DFT results

ordered SnTe0.5S0.5 in P21/m, No. 11 was studied in r2SCAN+rVV10, where its bulk modulus B equals 29 GPa.